Relaxed structures from a DFT study of these cases:
- a layer of atomic F on the Mo/Si-terminated tetragonal MoSi2(110) surface; 5.6 F atoms/nm²
- subsurface interstitial F under the Mo/Si-terminated tetragonal MoSi2(110) surface
- inward diffusion of F at the Mo/Si-terminated tetragonal MoSi2(110) surface
- outward diffusion of F at the Mo/Si-terminated tetragonal MoSi2(110) surface
- the transition state for diffusion of F into the Mo/Si-terminated tetragonal MoSi2(110) surface

They can include metastable forms, forms that only their symmetry keeps from distorting, and reference structures, such as a clean host or a free molecule. Many lattices were held, and may come from another functional. Learned potentials proposed many of the starting structures, and made any amorphous part.

A slab (3 F, 18 Mo and 36 Si atoms), relaxed in rev-vdW-DF2 with the first 18 atoms held:
57
Lattice="7.8727 0 0 -3.9298 6.8142 0 0 0 24.9" pbc="T T F"
Si -0.647 1.121 5.5
Mo 1.969 1.136 5.5
Si 4.585 1.15 5.5
Mo -1.965 3.407 5.5
Si 0.651 3.421 5.5
Si 3.292 3.393 5.5
Si -3.283 5.693 5.5
Si -0.642 5.664 5.5
Mo 1.974 5.678 5.5
Mo 0 0 7.773
Si 2.616 0.014 7.773
Si -1.318 2.286 7.773
Si 1.322 2.257 7.773
Mo 3.938 2.271 7.773
Si -2.612 4.529 7.773
Mo 0.004 4.543 7.773
Si 2.62 4.557 7.773
Si 1.327 6.8 7.773
Si -0.649 1.125 10.05
Mo 1.97 1.135 10.031
Mo -1.965 3.407 10.031
Si 3.29 3.396 10.05
Si -0.644 5.668 10.05
Mo 1.974 5.678 10.031
Si 4.588 1.145 10.055
Si 0.654 3.417 10.055
Si -3.28 5.688 10.055
Mo -0.001 0.003 12.297
Si 2.619 0.009 12.314
Si -1.315 2.28 12.314
Si 1.319 2.263 12.342
Mo 3.937 2.274 12.297
Si -2.615 4.534 12.342
Mo 0.003 4.546 12.297
Si 2.624 4.552 12.314
Si 1.324 6.806 12.342
Mo 1.962 1.15 14.542
Mo -1.972 3.421 14.542
Mo 1.966 5.693 14.542
Si -0.654 1.134 14.626
Si 4.581 1.159 14.607
Si 0.647 3.43 14.607
Si 3.285 3.406 14.626
Si -3.287 5.702 14.607
Si -0.649 5.677 14.626
Si 1.328 2.249 16.785
Mo 3.949 2.254 16.759
Si -2.606 4.521 16.785
Mo 0.015 4.526 16.759
Mo -3.919 6.797 16.759
Si 1.332 6.792 16.785
Si -1.301 2.259 17.124
Si 2.637 4.53 17.123
Si -1.297 6.801 17.124
F -1.271 2.205 18.801
F 2.667 4.478 18.8
F -1.267 6.749 18.801

A slab (3 F, 18 Mo and 36 Si atoms), relaxed in rev-vdW-DF2 with the first 18 atoms held:
57
Lattice="7.8727 0 0 -3.9298 6.8142 0 0 0 24.9" pbc="T T F"
Si -0.647 1.121 5.5
Mo 1.969 1.136 5.5
Si 4.585 1.15 5.5
Mo -1.965 3.407 5.5
Si 0.651 3.421 5.5
Si 3.292 3.393 5.5
Si -3.283 5.693 5.5
Si -0.642 5.664 5.5
Mo 1.974 5.678 5.5
Mo 0 0 7.773
Si 2.616 0.014 7.773
Si -1.318 2.286 7.773
Si 1.322 2.257 7.773
Mo 3.938 2.271 7.773
Si -2.612 4.529 7.773
Mo 0.004 4.543 7.773
Si 2.62 4.557 7.773
Si 1.327 6.8 7.773
Mo 1.969 1.136 10.032
Si 4.587 1.147 10.05
Mo -1.965 3.408 10.032
Si 0.653 3.418 10.05
Si -3.281 5.69 10.05
Mo 1.973 5.679 10.032
Si -0.65 1.126 10.056
Si 3.289 3.398 10.056
Si -0.645 5.669 10.056
Si 2.619 0.009 12.343
Si -1.315 2.28 12.342
Si 1.319 2.263 12.314
Mo 3.94 2.269 12.298
Si -2.615 4.534 12.314
Mo 0.006 4.54 12.298
Si 2.623 4.552 12.342
Mo -3.928 6.812 12.298
Si 1.324 6.805 12.314
Mo 1.976 1.124 14.544
Mo -1.959 3.395 14.544
Mo 1.98 5.667 14.544
Si -0.643 1.114 14.608
Si 4.591 1.139 14.625
Si 0.657 3.411 14.625
Si 3.296 3.385 14.608
Si -3.277 5.682 14.625
Si -0.638 5.656 14.609
Mo -0.009 0.016 16.758
Si 2.611 0.022 16.786
Si -1.324 2.294 16.786
Mo 3.929 2.288 16.758
Mo -0.005 4.559 16.758
Si 2.616 4.566 16.786
Si 5.241 0.014 17.116
Si 1.306 2.285 17.114
Si -2.628 4.557 17.116
F 5.216 0.058 18.794
F 1.284 2.325 18.792
F 5.219 4.599 18.794

A slab (3 F, 18 Mo and 36 Si atoms), relaxed in rev-vdW-DF2 with the first 18 atoms held:
57
Lattice="7.8727 0 0 -3.9298 6.8142 0 0 0 24.9" pbc="T T F"
Si -0.647 1.121 5.5
Mo 1.969 1.136 5.5
Si 4.585 1.15 5.5
Mo -1.965 3.407 5.5
Si 0.651 3.421 5.5
Si 3.292 3.393 5.5
Si -3.283 5.693 5.5
Si -0.642 5.664 5.5
Mo 1.974 5.678 5.5
Mo 0 0 7.773
Si 2.616 0.014 7.773
Si -1.318 2.286 7.773
Si 1.322 2.257 7.773
Mo 3.938 2.271 7.773
Si -2.612 4.529 7.773
Mo 0.004 4.543 7.773
Si 2.62 4.557 7.773
Si 1.327 6.8 7.773
Si -0.647 1.122 10.047
Mo 1.969 1.135 10.04
Si 4.585 1.149 10.047
Mo -1.965 3.407 10.04
Si 0.651 3.42 10.047
Si 3.291 3.393 10.047
Si -3.283 5.692 10.047
Si -0.643 5.665 10.047
Mo 1.973 5.678 10.04
Mo 0 0 12.317
Si 2.618 0.009 12.319
Si -1.316 2.28 12.319
Si 1.319 2.262 12.319
Mo 3.938 2.271 12.317
Si -2.615 4.533 12.319
Mo 0.004 4.542 12.317
Si 2.623 4.552 12.319
Si 1.323 6.805 12.319
Mo 1.969 1.135 14.581
Si 4.584 1.149 14.613
Si 7.225 1.121 14.612
Si 0.65 3.421 14.613
Si 3.291 3.393 14.612
Mo 5.907 3.407 14.581
Si -0.643 5.664 14.612
Mo 1.973 5.678 14.581
Si 4.589 5.692 14.613
Si 2.604 0.033 16.853
Mo 7.871 0 16.88
Si 1.333 2.237 16.852
Mo 3.937 2.271 16.88
Si 6.542 2.305 16.853
Mo 0.003 4.543 16.881
Si 5.271 4.509 16.852
Si 2.608 4.576 16.853
Si 1.337 6.78 16.852
F 7.866 0.002 18.836
F 3.932 2.274 18.836
F -0.002 4.545 18.836

A slab (3 F, 18 Mo and 36 Si atoms), relaxed in rev-vdW-DF2 with the first 18 atoms held:
57
Lattice="7.8727 0 0 -3.9298 6.8142 0 0 0 24.9" pbc="T T F"
Si -0.647 1.121 5.5
Mo 1.969 1.136 5.5
Si 4.585 1.15 5.5
Mo -1.965 3.407 5.5
Si 0.651 3.421 5.5
Si 3.292 3.393 5.5
Si -3.283 5.693 5.5
Si -0.642 5.664 5.5
Mo 1.974 5.678 5.5
Mo 0 0 7.773
Si 2.616 0.014 7.773
Si -1.318 2.286 7.773
Si 1.322 2.257 7.773
Mo 3.938 2.271 7.773
Si -2.612 4.529 7.773
Mo 0.004 4.543 7.773
Si 2.62 4.557 7.773
Si 1.327 6.8 7.773
Mo 1.967 1.135 10.034
Si 4.586 1.148 10.05
Mo -1.963 3.409 10.034
Si 0.652 3.418 10.048
Si -3.281 5.691 10.048
Mo 1.973 5.68 10.034
Si -0.649 1.125 10.054
Si 3.29 3.395 10.051
Si -0.645 5.668 10.054
Si 2.618 0.013 12.34
Si 1.321 2.264 12.314
Mo 3.938 2.272 12.294
Si 6.555 2.283 12.34
Mo 0.008 4.541 12.307
Si 2.628 4.544 12.328
Si 5.255 4.533 12.314
Si 1.324 6.804 12.312
Mo 3.942 6.81 12.307
Si -0.635 1.127 14.595
Mo 1.99 1.132 14.553
Si 4.584 1.152 14.604
Si 0.663 3.41 14.624
Si 3.305 3.37 14.643
Mo 5.901 3.387 14.553
Si -0.653 5.657 14.594
Mo 1.98 5.667 14.557
Si 4.594 5.677 14.623
Mo 7.84 0.011 16.735
Mo 0.011 4.578 16.735
Si 2.547 0.02 16.803
Si -1.286 2.347 16.803
Si 2.627 4.546 16.811
Si 1.344 6.772 16.798
Mo 3.956 2.241 16.957
Si 1.241 2.27 17.207
Si -2.582 4.606 17.204
F 3.995 2.18 18.872
F 1.106 2.365 18.861
F -2.596 4.769 18.857

A slab (3 F, 18 Mo and 36 Si atoms), relaxed in rev-vdW-DF2 with the first 18 atoms held:
57
Lattice="7.8727 0 0 -3.9298 6.8142 0 0 0 24.9" pbc="T T F"
Si -0.647 1.121 5.5
Mo 1.969 1.136 5.5
Si 4.585 1.15 5.5
Mo -1.965 3.407 5.5
Si 0.651 3.421 5.5
Si 3.292 3.393 5.5
Si -3.283 5.693 5.5
Si -0.642 5.664 5.5
Mo 1.974 5.678 5.5
Mo 0 0 7.773
Si 2.616 0.014 7.773
Si -1.318 2.286 7.773
Si 1.322 2.257 7.773
Mo 3.938 2.271 7.773
Si -2.612 4.529 7.773
Mo 0.004 4.543 7.773
Si 2.62 4.557 7.773
Si 1.327 6.8 7.773
Si -0.65 1.127 10.049
Mo 1.971 1.137 10.039
Si 4.587 1.147 10.049
Mo -1.964 3.408 10.035
Si 0.652 3.418 10.047
Si 3.291 3.396 10.046
Si -3.279 5.689 10.049
Mo 1.971 5.678 10.037
Si -0.645 5.668 10.053
Si 2.619 0.01 12.332
Si -1.317 2.29 12.334
Si 1.317 2.271 12.314
Mo 3.95 2.278 12.305
Si -2.609 4.524 12.326
Mo -0.002 4.536 12.31
Si 2.624 4.542 12.316
Si 1.321 6.805 12.317
Mo 3.938 6.813 12.299
Mo 1.971 1.128 14.518
Mo 1.984 5.67 14.534
Si -0.641 1.113 14.578
Si 4.577 1.154 14.605
Si 3.275 3.379 14.622
Mo 5.905 3.403 14.645
Si -3.278 5.701 14.568
Si -0.634 5.665 14.611
Si 0.664 3.412 14.654
Mo 3.929 6.803 16.724
Si 2.582 0.107 16.783
Mo 3.919 2.26 16.775
Si 2.575 4.528 16.845
Mo 0.015 4.593 16.777
Si 1.332 6.757 16.765
Si -1.142 2.223 16.873
Si 5.147 4.62 16.877
Si 1.355 2.272 17.295
F 5.731 2.212 18.325
F -1.794 4.603 18.362
F 1.26 2.309 18.961

A slab (3 F, 18 Mo and 36 Si atoms), relaxed in rev-vdW-DF2 with the first 18 atoms held:
57
Lattice="7.8727 0 0 -3.9298 6.8142 0 0 0 24.9" pbc="T T F"
Si -0.647 1.121 5.5
Mo 1.969 1.136 5.5
Si 4.585 1.15 5.5
Mo -1.965 3.407 5.5
Si 0.651 3.421 5.5
Si 3.292 3.393 5.5
Si -3.283 5.693 5.5
Si -0.642 5.664 5.5
Mo 1.974 5.678 5.5
Mo 0 0 7.773
Si 2.616 0.014 7.773
Si -1.318 2.286 7.773
Si 1.322 2.257 7.773
Mo 3.938 2.271 7.773
Si -2.612 4.529 7.773
Mo 0.004 4.543 7.773
Si 2.62 4.557 7.773
Si 1.327 6.8 7.773
Mo 1.969 1.136 10.035
Si 4.586 1.148 10.049
Mo -1.964 3.407 10.034
Si 3.29 3.395 10.05
Si -3.281 5.69 10.048
Mo 1.973 5.679 10.035
Si -0.649 1.127 10.051
Si 0.654 3.416 10.05
Si -0.645 5.669 10.053
Si 2.614 0.019 12.34
Si 1.325 2.258 12.334
Mo 3.939 2.272 12.299
Si 6.555 2.284 12.334
Si -2.613 4.531 12.315
Mo 0.006 4.541 12.305
Si 2.628 4.542 12.32
Si 1.319 6.81 12.31
Mo 3.942 6.813 12.302
Mo 1.975 5.674 14.532
Si -0.634 1.121 14.594
Mo 1.98 1.127 14.581
Si 4.584 1.163 14.627
Si 0.655 3.413 14.619
Si 3.293 3.367 14.645
Mo 5.904 3.406 14.561
Si -0.651 5.673 14.582
Si 4.59 5.684 14.592
Mo -0.022 4.587 16.72
Mo 3.93 6.788 16.733
Si -1.27 2.264 16.778
Mo 3.966 2.282 16.848
Si 2.573 4.557 16.782
Si 1.357 6.763 16.781
Si -2.61 4.584 16.968
Si -1.362 6.796 16.956
Si 1.198 2.335 17.178
F 3.098 0.756 18.451
F 4.862 3.856 18.506
F 1.129 2.534 18.838

A slab (3 F, 18 Mo and 36 Si atoms), relaxed in rev-vdW-DF2 with the first 18 atoms held:
57
Lattice="7.8727 0 0 -3.9298 6.8142 0 0 0 24.9" pbc="T T F"
Si -0.647 1.121 5.5
Mo 1.969 1.136 5.5
Si 4.585 1.15 5.5
Mo -1.965 3.407 5.5
Si 0.651 3.421 5.5
Si 3.292 3.393 5.5
Si -3.283 5.693 5.5
Si -0.642 5.664 5.5
Mo 1.974 5.678 5.5
Mo 0 0 7.773
Si 2.616 0.014 7.773
Si -1.318 2.286 7.773
Si 1.322 2.257 7.773
Mo 3.938 2.271 7.773
Si -2.612 4.529 7.773
Mo 0.004 4.543 7.773
Si 2.62 4.557 7.773
Si 1.327 6.8 7.773
Mo 1.968 1.136 10.032
Si 4.587 1.148 10.049
Mo -1.964 3.408 10.032
Si 0.653 3.419 10.049
Si -3.28 5.69 10.049
Mo 1.974 5.681 10.031
Si -0.649 1.126 10.056
Si 3.289 3.398 10.053
Si -0.645 5.67 10.058
Si 2.618 0.01 12.346
Si -1.312 2.283 12.343
Si 1.319 2.27 12.312
Mo 3.938 2.272 12.295
Si -2.613 4.534 12.314
Mo 0.009 4.544 12.296
Si 2.627 4.548 12.332
Si 1.321 6.806 12.311
Mo 3.944 6.806 12.305
Mo 1.976 1.145 14.54
Mo -1.947 3.377 14.53
Mo 1.959 5.674 14.547
Si -0.629 1.099 14.589
Si 4.584 1.153 14.606
Si 0.65 3.412 14.642
Si 3.319 3.397 14.619
Si -0.666 5.654 14.628
Si -3.259 5.665 14.655
Si 5.244 0.004 16.823
Si 2.572 0.11 16.808
Si 6.546 2.247 16.756
Mo 3.955 2.316 16.789
Si 2.499 4.534 16.772
Mo -0.025 4.588 16.796
Mo 3.938 6.772 16.771
Si 1.284 2.256 17.14
Si 4.747 4.532 17.897
F -1.451 4.527 18.478
F 1.228 2.38 18.81
F 4.157 4.667 19.429

A slab (3 F, 18 Mo and 36 Si atoms), relaxed in rev-vdW-DF2 with the first 18 atoms held:
57
Lattice="7.8727 0 0 -3.9298 6.8142 0 0 0 24.9" pbc="T T F"
Si -0.647 1.121 5.5
Mo 1.969 1.136 5.5
Si 4.585 1.15 5.5
Mo -1.965 3.407 5.5
Si 0.651 3.421 5.5
Si 3.292 3.393 5.5
Si -3.283 5.693 5.5
Si -0.642 5.664 5.5
Mo 1.974 5.678 5.5
Mo 0 0 7.773
Si 2.616 0.014 7.773
Si -1.318 2.286 7.773
Si 1.322 2.257 7.773
Mo 3.938 2.271 7.773
Si -2.612 4.529 7.773
Mo 0.004 4.543 7.773
Si 2.62 4.557 7.773
Si 1.327 6.8 7.773
Mo 1.967 1.136 10.033
Si 4.586 1.148 10.05
Mo -1.964 3.408 10.032
Si 0.652 3.418 10.049
Si -3.281 5.689 10.049
Mo 1.973 5.68 10.031
Si -0.649 1.126 10.057
Si 3.288 3.397 10.053
Si -0.645 5.669 10.057
Si 2.616 0.009 12.342
Si -1.315 2.28 12.344
Si 1.319 2.267 12.315
Mo 3.938 2.272 12.292
Si -2.615 4.533 12.315
Mo 0.009 4.543 12.299
Si 2.627 4.545 12.336
Si 1.319 6.806 12.308
Mo 3.942 6.804 12.305
Mo 1.983 1.139 14.537
Mo 5.922 3.374 14.529
Mo 1.956 5.677 14.546
Si -0.621 1.1 14.59
Si 4.589 1.15 14.605
Si 0.654 3.411 14.641
Si 3.307 3.39 14.64
Si -0.677 5.648 14.611
Si 4.603 5.659 14.659
Si -1.222 2.299 16.745
Si 2.643 0.147 16.793
Mo 3.955 2.29 16.797
Mo -0.045 4.591 16.786
Si 2.56 4.589 16.801
Si 1.341 6.813 16.821
Mo 3.954 6.779 16.779
Si 1.312 2.307 17.188
Si -2.359 4.979 17.908
F 4.684 3.512 18.475
F 1.209 2.457 18.852
F -2.13 5.507 19.45

A slab (3 F, 18 Mo and 36 Si atoms), relaxed in rev-vdW-DF2 with the first 18 atoms held:
57
Lattice="7.8727 0 0 -3.9298 6.8142 0 0 0 24.9" pbc="T T F"
Si -0.647 1.121 5.5
Mo 1.969 1.136 5.5
Si 4.585 1.15 5.5
Mo -1.965 3.407 5.5
Si 0.651 3.421 5.5
Si 3.292 3.393 5.5
Si -3.283 5.693 5.5
Si -0.642 5.664 5.5
Mo 1.974 5.678 5.5
Mo 0 0 7.773
Si 2.616 0.014 7.773
Si -1.318 2.286 7.773
Si 1.322 2.257 7.773
Mo 3.938 2.271 7.773
Si -2.612 4.529 7.773
Mo 0.004 4.543 7.773
Si 2.62 4.557 7.773
Si 1.327 6.8 7.773
Mo 1.969 1.136 10.035
Si 4.587 1.148 10.048
Mo -1.964 3.409 10.034
Si 0.653 3.418 10.05
Si 3.29 3.398 10.049
Mo 1.972 5.678 10.032
Si -0.649 1.127 10.055
Si -3.28 5.688 10.051
Si -0.645 5.668 10.055
Si 2.618 0.007 12.335
Si -1.319 2.29 12.343
Si 1.316 2.265 12.317
Mo 3.943 2.276 12.296
Si -2.611 4.529 12.332
Mo 0.006 4.54 12.303
Si 2.625 4.547 12.324
Si 1.323 6.807 12.309
Mo 3.937 6.81 12.3
Mo 1.974 1.119 14.527
Mo 1.976 5.678 14.538
Si -0.635 1.137 14.586
Si 4.588 1.143 14.588
Mo -1.955 3.4 14.593
Si 3.291 3.379 14.6
Si -0.639 5.647 14.618
Si 4.59 5.687 14.613
Si 0.658 3.414 14.657
Mo 7.829 0.027 16.725
Mo 3.921 2.25 16.733
Si 2.581 4.537 16.777
Mo 0.026 4.57 16.806
Si -1.363 6.812 16.783
Si 1.29 6.781 16.821
Si 6.488 2.21 16.941
Si 1.355 2.198 17.123
Si 5.077 4.585 17.094
F -0.934 3.12 18.394
F 5.023 4.856 18.75
F 1.618 2.308 18.782

A slab (3 F, 18 Mo and 36 Si atoms), relaxed in rev-vdW-DF2 with the first 18 atoms held:
57
Lattice="7.8727 0 0 -3.9298 6.8142 0 0 0 24.9" pbc="T T F"
Si -0.647 1.121 5.5
Mo 1.969 1.136 5.5
Si 4.585 1.15 5.5
Mo -1.965 3.407 5.5
Si 0.651 3.421 5.5
Si 3.292 3.393 5.5
Si -3.283 5.693 5.5
Si -0.642 5.664 5.5
Mo 1.974 5.678 5.5
Mo 0 0 7.773
Si 2.616 0.014 7.773
Si -1.318 2.286 7.773
Si 1.322 2.257 7.773
Mo 3.938 2.271 7.773
Si -2.612 4.529 7.773
Mo 0.004 4.543 7.773
Si 2.62 4.557 7.773
Si 1.327 6.8 7.773
Mo 1.969 1.127 10.033
Mo -1.964 3.413 10.045
Si 0.652 3.42 10.042
Si 3.292 3.39 10.044
Si -0.65 5.678 10.038
Mo 1.969 5.687 10.031
Si 4.593 5.684 10.039
Si 7.216 1.125 10.058
Si 4.586 1.151 10.064
Si 1.325 2.201 12.256
Mo 3.924 2.285 12.325
Mo -0.019 4.532 12.265
Si 2.678 4.574 12.269
Si 1.306 6.798 12.328
Mo 3.921 6.797 12.306
Si -1.312 2.298 12.372
Si 5.258 4.527 12.361
Si -1.308 6.801 12.354
F 0.935 3.837 14.089
Si 7.133 1.057 14.514
Mo 1.95 1.053 14.567
Mo 5.869 3.388 14.627
Mo 1.933 5.661 14.627
Si 4.539 1.127 14.666
Si 3.364 3.364 14.707
Si -0.739 5.674 14.747
Si 4.555 5.667 14.663
Si 0.438 2.77 15.594
Mo 7.779 0.087 16.758
Mo 3.838 2.249 16.846
Si 2.48 0.026 16.902
Si 5.219 0.029 16.927
Si 2.526 4.586 16.914
Mo -0.091 4.659 16.95
Si 6.333 2.358 17.121
Si 5.107 4.617 17.315
Si 1.424 2.025 17.774
F 4.992 4.684 18.981
F 1.064 2.519 19.298

A slab (3 F, 18 Mo and 36 Si atoms), relaxed in rev-vdW-DF2 with the first 18 atoms held:
57
Lattice="7.8727 0 0 -3.9298 6.8142 0 0 0 24.9" pbc="T T F"
Si -0.647 1.121 5.5
Mo 1.969 1.136 5.5
Si 4.585 1.15 5.5
Mo -1.965 3.407 5.5
Si 0.651 3.421 5.5
Si 3.292 3.393 5.5
Si -3.283 5.693 5.5
Si -0.642 5.664 5.5
Mo 1.974 5.678 5.5
Mo 0 0 7.773
Si 2.616 0.014 7.773
Si -1.318 2.286 7.773
Si 1.322 2.257 7.773
Mo 3.938 2.271 7.773
Si -2.612 4.529 7.773
Mo 0.004 4.543 7.773
Si 2.62 4.557 7.773
Si 1.327 6.8 7.773
Mo 1.954 1.135 10.034
Si 4.596 1.152 10.029
Mo -1.956 3.407 10.044
Si 3.274 3.405 10.045
Si -0.627 5.651 10.018
Mo 1.979 5.675 10.038
Si 4.587 5.687 10.037
Si -0.642 1.13 10.071
Si 0.65 3.415 10.085
Mo 3.987 2.332 12.199
Si -1.404 6.711 12.159
Mo 0.024 0.001 12.339
Si 1.391 6.777 12.264
Si 1.368 2.251 12.409
Si 6.555 2.27 12.382
Si 2.623 4.536 12.382
Si 5.229 4.521 12.355
Mo -0.012 4.586 12.361
F 3.708 1.097 13.899
Si -0.612 1.115 14.612
Mo 5.879 3.382 14.575
Mo 1.962 5.667 14.642
Si 0.628 3.409 14.678
Si 4.568 5.658 14.741
Si 3.265 3.449 14.753
Si -0.712 5.544 14.75
Mo 1.817 1.125 14.85
Si 4.967 1.094 15.15
Mo 7.799 0.023 16.874
Mo 3.896 2.295 16.907
Mo -0.001 4.501 16.866
Si 2.648 4.579 16.942
Si -1.234 6.749 16.936
Si 6.47 2.389 16.963
Si 1.316 2.377 17.069
Si 1.331 6.691 17.237
Si -2.63 4.576 17.408
F 0.906 1.467 18.515
F 5.199 4.631 19.077

A slab (3 F, 18 Mo and 36 Si atoms), relaxed in rev-vdW-DF2 with the first 18 atoms held:
57
Lattice="7.8727 0 0 -3.9298 6.8142 0 0 0 24.9" pbc="T T F"
Si -0.647 1.121 5.5
Mo 1.969 1.136 5.5
Si 4.585 1.15 5.5
Mo -1.965 3.407 5.5
Si 0.651 3.421 5.5
Si 3.292 3.393 5.5
Si -3.283 5.693 5.5
Si -0.642 5.664 5.5
Mo 1.974 5.678 5.5
Mo 0 0 7.773
Si 2.616 0.014 7.773
Si -1.318 2.286 7.773
Si 1.322 2.257 7.773
Mo 3.938 2.271 7.773
Si -2.612 4.529 7.773
Mo 0.004 4.543 7.773
Si 2.62 4.557 7.773
Si 1.327 6.8 7.773
Si -0.654 1.139 10.039
Mo 1.972 1.146 10.031
Si 4.587 1.146 10.045
Mo 5.909 3.4 10.033
Si -0.641 5.659 10.043
Mo 1.969 5.676 10.038
Si 4.586 5.687 10.029
Si 0.656 3.419 10.077
Si 3.281 3.394 10.064
Mo 3.884 6.792 12.201
Si 2.692 0.042 12.252
Mo 3.926 2.257 12.322
Si 5.258 4.479 12.256
Mo -0.007 4.567 12.343
Si 1.3 2.215 12.38
Si -1.301 2.257 12.361
Si 2.635 4.552 12.367
Si 1.331 6.801 12.359
F -2.971 6.27 14.027
Si 3.243 3.358 14.58
Mo 5.919 3.369 14.575
Mo 1.961 5.686 14.625
Si 4.582 1.158 14.652
Si 0.647 3.412 14.661
Si -0.562 5.645 14.714
Mo 2.008 1.192 14.753
Si 7.162 1.161 14.774
Si 4.468 5.201 15.417
Mo 3.94 2.329 16.813
Si 5.21 0.036 16.912
Si -1.371 2.397 16.904
Mo 0.024 4.531 16.851
Si -1.287 6.766 16.935
Mo 7.795 0.091 16.979
Si 1.393 2.403 17.066
Si 2.573 4.631 17.108
Si -2.496 4.446 17.69
F 0.951 1.599 18.564
F -2.663 4.708 19.308

A slab (3 F, 18 Mo and 36 Si atoms), relaxed in rev-vdW-DF2 with the first 18 atoms held:
57
Lattice="7.8727 0 0 -3.9298 6.8142 0 0 0 24.9" pbc="T T F"
Si -0.647 1.121 5.5
Mo 1.969 1.136 5.5
Si 4.585 1.15 5.5
Mo -1.965 3.407 5.5
Si 0.651 3.421 5.5
Si 3.292 3.393 5.5
Si -3.283 5.693 5.5
Si -0.642 5.664 5.5
Mo 1.974 5.678 5.5
Mo 0 0 7.773
Si 2.616 0.014 7.773
Si -1.318 2.286 7.773
Si 1.322 2.257 7.773
Mo 3.938 2.271 7.773
Si -2.612 4.529 7.773
Mo 0.004 4.543 7.773
Si 2.62 4.557 7.773
Si 1.327 6.8 7.773
Si -0.655 1.135 10.036
Mo 1.964 1.142 10.033
Si 4.586 1.142 10.042
Mo 5.909 3.4 10.032
Si -3.282 5.692 10.043
Si -0.643 5.663 10.048
Mo 1.972 5.684 10.043
Si 0.652 3.42 10.06
Si 3.282 3.396 10.057
Si 2.669 0.036 12.291
Si 1.301 2.26 12.327
Mo 3.919 2.262 12.306
Si 6.564 2.258 12.349
Si 5.266 4.475 12.255
Mo -0.005 4.553 12.323
Mo 3.912 6.799 12.264
Si 2.627 4.561 12.365
Si 1.324 6.796 12.354
F -3.032 6.102 14.099
Si 3.194 3.327 14.542
Mo 1.944 1.109 14.591
Si 4.549 1.14 14.636
Mo 5.899 3.326 14.563
Mo 1.931 5.67 14.639
Si 7.148 1.144 14.744
Si 0.622 3.392 14.692
Si -0.584 5.642 14.674
Si 4.411 5.024 15.617
Mo 3.874 2.34 16.769
Mo -0.103 4.56 16.83
Si 5.108 0.034 16.925
Si 2.469 0.084 16.922
Mo 7.731 0.09 16.95
Si 6.474 2.322 16.903
Si 2.399 4.606 17.092
Si 1.268 2.325 17.323
Si 5.374 4.279 17.805
F 1.208 2.361 18.995
F 4.993 4.785 19.321

A slab (3 F, 18 Mo and 36 Si atoms), relaxed in rev-vdW-DF2 with the first 18 atoms held:
57
Lattice="7.8727 0 0 -3.9298 6.8142 0 0 0 24.9" pbc="T T F"
Si -0.647 1.121 5.5
Mo 1.969 1.136 5.5
Si 4.585 1.15 5.5
Mo -1.965 3.407 5.5
Si 0.651 3.421 5.5
Si 3.292 3.393 5.5
Si -3.283 5.693 5.5
Si -0.642 5.664 5.5
Mo 1.974 5.678 5.5
Mo 0 0 7.773
Si 2.616 0.014 7.773
Si -1.318 2.286 7.773
Si 1.322 2.257 7.773
Mo 3.938 2.271 7.773
Si -2.612 4.529 7.773
Mo 0.004 4.543 7.773
Si 2.62 4.557 7.773
Si 1.327 6.8 7.773
Mo 1.969 1.136 10.018
Si 0.652 3.427 10.027
Mo 5.895 3.408 10.032
Mo 1.979 5.689 10.028
Si 7.214 1.13 10.065
Si 4.585 1.152 10.057
Si 3.289 3.407 10.068
Si -0.646 5.671 10.067
Si 4.589 5.687 10.053
Si 1.329 2.247 12.212
Mo -0.006 4.567 12.225
Mo 7.861 0.006 12.299
Mo 3.94 2.291 12.314
Si -2.616 4.541 12.349
Si -1.299 6.795 12.344
Si 1.313 6.807 12.32
Si -1.273 2.337 12.38
Si 2.575 4.533 12.394
Si 7.047 1.011 14.495
Mo 2.034 1.058 14.494
F 1.041 2.993 14.614
Mo 5.881 3.429 14.619
Si 3.418 3.474 14.615
Si -0.597 5.588 14.642
Mo 1.974 5.723 14.612
Si 4.548 1.15 14.652
Si -3.236 5.734 14.668
Si 0.026 2.61 15.992
Si 2.633 0.1 16.745
Mo 0.071 0.248 16.781
Mo 3.862 2.333 16.794
Si 2.349 4.394 16.787
Si 5.297 0.065 16.926
Mo -0.138 4.729 17.048
Si 5.075 4.691 17.142
Si 6.162 2.542 17.644
Si 1.619 2.024 17.842
F 4.479 5.492 18.583
F 1.257 2.462 19.379

A slab (3 F, 18 Mo and 36 Si atoms), relaxed in rev-vdW-DF2 with the first 18 atoms held:
57
Lattice="7.8727 0 0 -3.9298 6.8142 0 0 0 24.9" pbc="T T F"
Si -0.647 1.121 5.5
Mo 1.969 1.136 5.5
Si 4.585 1.15 5.5
Mo -1.965 3.407 5.5
Si 0.651 3.421 5.5
Si 3.292 3.393 5.5
Si -3.283 5.693 5.5
Si -0.642 5.664 5.5
Mo 1.974 5.678 5.5
Mo 0 0 7.773
Si 2.616 0.014 7.773
Si -1.318 2.286 7.773
Si 1.322 2.257 7.773
Mo 3.938 2.271 7.773
Si -2.612 4.529 7.773
Mo 0.004 4.543 7.773
Si 2.62 4.557 7.773
Si 1.327 6.8 7.773
Mo 1.967 1.139 10.032
Si 4.585 1.147 10.05
Si 0.657 3.411 10.048
Mo 5.901 3.407 10.022
Mo 1.977 5.685 10.019
Si -0.651 1.131 10.058
Si 3.284 3.402 10.059
Si -3.281 5.691 10.05
Si -0.646 5.67 10.071
Mo 0.004 4.555 12.249
Mo 3.941 2.277 12.287
Si -2.617 4.54 12.306
Si 1.323 6.806 12.303
Mo 3.935 6.808 12.281
Si 2.617 0.011 12.362
Si -1.275 2.299 12.35
Si 1.306 2.284 12.37
Si 2.586 4.535 12.358
Mo 5.852 3.393 14.541
Mo 1.974 1.115 14.574
Si 4.598 1.113 14.555
Si 7.216 1.113 14.574
Si 3.311 3.416 14.564
Si -0.563 5.509 14.566
Si -3.25 5.691 14.594
Mo 2.021 5.737 14.574
F 0.963 2.855 16.02
Si 2.787 0.008 16.636
Mo 3.897 2.227 16.74
Si 6.454 2.18 16.784
Si 5.13 4.365 16.768
Si 2.637 4.611 16.834
Mo -0.091 4.587 16.9
Mo -3.838 6.755 16.857
Si 1.4 6.775 16.897
Si 1.482 1.932 17.561
Si -1.933 5.637 18.473
F 0.797 3.12 18.6
F -1.902 5.645 20.1
